HSE06 predicts that monoclinic CuAgHgSnSe$_2$Te$_2$ (C2) has a ΔH$_{mix}$ relative to Ag$_2$HgSnSe$_2$Te$_2$ (Fmm2) and Cu$_2$HgSnSe$_2$Te$_2$ (Fmm2) of 0.048 meV/atom.